DFT results

free-standing β-Ga$_2$O$_3$ ($\bar{2}$01) slab (C2/m phase) with 6 cation layers, indexed with a = 12.2 Å, b = 3.0 Å, c = 5.8 Å, (2×1) slab, each surface with 2 adsorbed NH$_3$ per 45 Å² by r²SCAN+rVV10 (remark: not checked against measurements; sensitive to the arrangement of H) → absolute vacuum-level difference between the two surfaces 0.01 eV, ionization energy shift with respect to the bare film (referenced to the bulk band edge, average of both faces) -3.71 eV
gas-phase reaction Si2H6 → SiH3SiH + H2 by RPBE//PBE0-D3(BJ) (remark: the same calculation in ωB97M-V missed its lab check on main-group barriers; the saddle lies below the separated products) → activation enthalpy ΔH‡ at 298 K, one step 188.8 kJ/mol
Si (Fd$\bar{3}$m), germanium impurity on a silicon site at a pure-edge Lomer dislocation, Burgers vector 1/2⟨110⟩, line along ⟨110⟩, glide plane (001), core structure: 5/7 ring, one defect per 15.4 Å of line by HSE06 on r²SCAN geometries (remark: not checked against measurements; the crystal between the cell's cores is strongly sheared) → most stable charge state at the dislocation core with the Fermi level at mid-gap 0.00 e, ground-state charge of the defect in bulk material away from the dislocation, E$_F$ at the middle of the band gap 0.00 e
asymmetric 61.9° grain boundary (1 -5 5)/(-7 -1 1) (Σ17) in fluorite CoSi2 by RPBE (remark: not checked against measurements; may depend on the cell's size) → specific grain boundary energy 0.89 J/m²
bare Pt(111), one impact of a neutral 6.8 eV Xe atom, incident at 30° from the normal, on a line that passes 1.24 Å from Pt at the top and 1.32 Å from Pt at the top, slab at 0 K, depths below the host's highest atom, negative above it by r²SCAN molecular dynamics (remark: one trajectory, not a mean) → potential energy gain after 122.3 fs 1.93 eV, potential energy gain after 152.3 fs 2.21 eV, potential energy gain after 210.4 fs 2.01 eV, potential energy gain after 239.1 fs 1.83 eV, potential energy gain after 267.8 fs 1.79 eV, potential energy gain after 325.5 fs 1.44 eV
bare Mo(110), reaction [C4H9S]* + SiH3(NiPr2) → NiPr2* + [C4H9S]SiH3 (SiH3(NiPr2) = (diisopropylamino)silane) at a full inhibitor layer of butanethiol (bound by BuSH → C4H9S* + ½ H2; 5.9 per nm²), less one molecule per cell,, 1.54 nm² cell, gas at 10 Pa by transition-state theory on r²SCAN+rVV10 (remark: not checked against measurements; from a constrained structure, not a true saddle; the final products' energy is unknown; with estimated vibrations) → log10 of the net rate per site in s⁻¹ at 150 °C, ignoring competing reactions -43.7, log10 of the net rate per site in s⁻¹ at 250 °C, ignoring competing reactions -35.6, log10 of the net rate per site in s⁻¹ at 350 °C, ignoring competing reactions -30.2
an O vacancy with added 2 H near the interface of monoclinic HfO2(001) on amorphous SiO2, 0.5 Å into the monoclinic HfO2 from interface 2 by HSE06 hybrid DFT (remark: one site in one model; includes a wider rearrangement of the stack; the passivant doesn't stay bonded at the defect; a nearby site is lower; a lower state of another sort isn't counted; not checked against measurements) → binding energy (positive if bound) relative to 2 separate atoms of interstitial H 3.2 Å into the amorphous SiO2 (Fermi level at the VBM of monoclinic HfO2) -1.66 eV
Ga-Zn-O in the amorphous phase (Ga:Zn at. ratio 2:1), O atom (bonded to 2 Ga and 1 Zn; 3.22 Å from the defect) at an O vacancy holding one H (charge -1; as H on metal; the missing O was bonded to 2 Ga and 1 Zn; nearest metals Ga at 1.3 Å, Ga at 2.0 Å, Zn at 2.1 Å, Ga at 3.1 Å and Ga at 3.3 Å) by r2SCAN meta-GGA (remark: not checked against measurements; a learned potential made the glass; metals trap two of the electrons, and in HSE06 such forms are almost never as stable as charge +1; without the cell's charged background, about 0.2 eV higher per unit of positive charge; with the core hole its sign may differ) → O 1s binding energy shift in the initial-state approximation, relative to the O mean in the pristine film -0.35 eV, defect-induced initial-state shift in the O 1s binding energy of the same atom -0.37 eV
TaCl5 adsorbed on hydroxylated monoclinic HfO2(-111), with 2.3 terminal OH, 2.3 bridging OH and 2.3 H2O per nm², coverage 0.76 per nm², intact by r²SCAN+rVV10 (remark: a bond of the surface opens) → Q$_{Bader}$(adsorbate), net -0.32 e, vacuum level shift upon adsorption 0.62 eV
aqueous hydrolysis of the silicon model compound Si(OH)$_3$-SiH$_3$ at the Si-Si bond, pure water, 3 explicit water molecules added, via the associative pathway by DLPNO-CCSD(T)/CBS//B3LYP-D4 plus ωB97M-V/SMD solvation (remark: this method missed its lab check) → complexation free energy at 25 °C (reactant complex minus separated reactants) 13.2 kJ/mol, ΔG of TS1 for Si-O bond formation at 25 °C with respect to the separate reactants 59.6 kJ/mol, Gibbs free energy at 25 °C of adduct intermediate Int1 referenced to the infinitely separated reactants 50.5 kJ/mol, ΔG‡ measured from the separated reactants at 25 °C (TS2: Si–Si scission and H transfer) 111.8 kJ/mol, ΔG of the second intermediate vs. separated reactants (bond broken, new group bound to the center, 25 °C) 86.1 kJ/mol, Gibbs free energy of TS3 (3 H transfers) relative to the separated reactants at 25 °C 85.9 kJ/mol
aqueous cleavage of the Al-O bond of Al(OH)2(H2O)-OSi(OH)3 (a cluster model of a silicate of Al) by oxalic acid, extra explicit waters: 3, etchant: 1 M, path: new group binds to the metal first by ωB97M-V/SMD//B3LYP-D4 (remark: this method missed its lab check; includes the metal's uptake of water; the metal may hold too few waters; forms with a further bridge, which can be much lower, were left out) → complexation free energy at 25 °C (reactant complex minus separated reactants) -17.1 kJ/mol, ΔG of TS1 for Al-O bond formation at 25 °C with respect to the separate reactants 8.1 kJ/mol, Gibbs free energy of the first intermediate (bond intact, new non-water ligand on the metal) relative to the separated reactants at 25 °C -48.1 kJ/mol, relative free energy of TS2 at 25 °C (Al-O bond formation, separated reactants taken as zero) -21.2 kJ/mol, Gibbs free energy change at 25 °C from the separated reactants to the second intermediate, with the bond intact and a new non-water ligand on the metal center -94.5 kJ/mol, free energy of the third activated complex (H transfer) relative to the sum of the individual reactant free energies at 25 °C -49.5 kJ/mol
Al-Ti compound Al$_3$Ti (I4/mmm), point defect H$_{i}$, D0₂₂ phase by r²SCAN + defect scattering theory (remark: not checked against measurements) → Δρ$_0$,avg/c in the dilute limit 1.26 μΩ cm per at.%, residual resistivity increase per at.% of defects along [100], dilute limit 0.977 μΩ cm per at.%, Δρ$_0$,c per at.% in the dilute limit 1.81 μΩ cm per at.%
CH$_3$OH(a) → CH$_3$O(a) + H(a) on the Si-terminated (112) face of the tetragonal polymorph of MoSi$_2$ by r²SCAN+rVV10//rev-vdW-DF2 (remark: the same calculation in rev-vdW-DF2 missed its lab check) → activation barrier relative to the adsorbed reactant 0.48 eV, E$_{TS}$ relative to the gas-phase reactant -0.35 eV
amorphous InGaZnO$_4$ with 6.9 OH groups/nm², C atom (bonded to 2 F, and to O and Ga of the surface) of intact adsorbed CF2, θ = 0.86 nm⁻² by r²SCAN on r²SCAN+rVV10 geometries (remark: one small patch, and a learned potential made the glass; the surface is metastable, as it has a lower form; a bond of the surface opens) → Bader effective charge of carbon in the ground state 1.40 e, C Bader charge (core-hole state, incl. hole charge) 0.65 e, change in adsorbate Bader electron population from the ground state to the core-hole state (overestimates electron transfer) 0.97
Ta(NH)I$_4$_ads → Ta(HI)NI$_3$_ads on TaN(10$\bar{1}$1) (ε phase, N surface termination) by r²SCAN+rVV10//rev-vdW-DF2 (remark: the same calculation in rev-vdW-DF2 missed its lab check; probably too high; only an estimate, as no saddle converged; the top lies below the separated reactants or products) → activation barrier relative to the adsorbed reactant 1.69 eV
isolated Rh atom on defective free-standing ML 1T-PtS$_2$ (one V_S, upper S sublayer) by RPBE on r²SCAN+rVV10 geometries (remark: the same calculation in r2SCAN+rVV10 missed its lab check) → binding energy at the most stable site, relative to the free atom (positive = bound) 3.69 eV, penetration transition-state energy vs. free atom -1.22 eV, relative energy of the deepest site (zero: adatom on pristine sheet) -1.20 eV, energy at the top of the pass-through path measured from the adatom state on the pristine monolayer 1.27 eV
amorphous In-Ga-Zn-O (In:Ga:Zn = 4:2:3), Ga atom (bonded to 4 O at 1.82 to 1.88 Å), sample 2, generated by quenching, no defect introduced by r2SCAN meta-GGA (remark: such values missed their lab check; a learned potential made the glass) → ⁷¹Ga C_Q 21.2 MHz, asymmetry η$_Q$ of the quadrupole coupling tensor 0.57
amorphous Al2O3 with 7.2 OH per nm², reaction O-H* + AlMe2(OiPr) → O-AlMe(OiPr)* + CH4 (AlMe2(OiPr) = isopropoxodimethylaluminium) at a full inhibitor layer of acetylacetone (enol) (bound by Hacac + OH* → C5H7O2* + H2O; 3.6 per nm²), 1.11 nm² cell, gas at 10 Pa by transition-state theory on r²SCAN+rVV10 (remark: not checked against measurements; one patch of a glass that a learned potential made; the slab has a lower form; with estimated vibrations) → Arrhenius activation energy at 250 °C, relative to the adsorbed state 1.66 eV, log10 of the forward prefactor in s⁻¹ at 250 °C, with the adsorbed state as the initial state 13.1, log10(k/s⁻¹) from the adsorbed state at 250 °C -3.0, log10 of the rate constant of the reverse reaction in s⁻¹ at 250 °C -5.4, log10 of the reaction probability per impingement at T = 250 °C -9.2
ZnTe (zinc telluride), point defect H$_{Te}$ by r²SCAN+rVV10 → Q$_{Bader}$(H), q = +1 -0.43 e, Q$_{Bader}$(H), q = -1 -0.42 e, Q$_{Bader}$(H), q = -2 -0.40 e
hydroxylated MgO(111) at a bridging OH density of 13.1 nm⁻², reaction O-Mg(C5H5)* + H2O → O-Mg(OH)* + CpH (co-reactant's ligand exchange; following O-H* + MgCp2 → O-Mg(C5H5)* + CpH; the grafted Mg is bonded to one O and two OH of the surface), A = 0.91 nm² per surface cell by r²SCAN+rVV10 → difference in zero-point energy between the transition state and the adsorbed state -0.13 eV, zero-point correction to E$_{TS}$, with the separated reactants as the zero of energy -0.04 eV, zero-point correction to E$_{ads}$ before reaction 0.09 eV, change in the reaction energy on including ZPE, for separated reactants going to separated products 0.02 eV
gas-phase reaction SiF3(NHiPr) → SiHF3 + HN=CMe2 by transition-state theory on CCSD(T)//PBE0-D3(BJ) (remark: not checked against measurements) → log10 of the high-pressure-limit unimolecular rate constant k∞ in s⁻¹ at 200 °C -20.7, log10 of the high-pressure-limit unimolecular rate constant k∞ in s⁻¹ at 300 °C -14.9, log10 of the high-pressure-limit unimolecular rate constant k∞ in s⁻¹ at 400 °C -10.7
CH4 adsorbed on W(110) by detailed balance with unit sticking on r²SCAN+rVV10//rev-vdW-DF2 (remark: the same calculation in rev-vdW-DF2 missed its lab check on binding energies) → log10 of the desorption rate constant in s⁻¹ at 200 °C 11.0, log10 of the desorption rate constant in s⁻¹ at 300 °C 11.0, log10 of the desorption rate constant in s⁻¹ at 400 °C 11.1
gaseous Me-amd⁺, singlet, rearranged, cation of: the neutral radical of the N,N'-dimethylacetamidinato ligand by ωB97X-D3(BJ) → lowest net atomic charge on N from Hirshfeld population analysis -0.03 e, most positive nitrogen Hirshfeld atomic charge -0.01 e
aqueous-phase [Pt(OH)$_5$(H$_2$O)]−, octahedral structure, 2S + 1 = 1 by B3LYP-D4/C-PCM with no outer waters → bond length r(O-H) at the H bearing the most positive charge 0.975 Å, ZPVE 240.1 kJ/mol, coordination number of platinum 6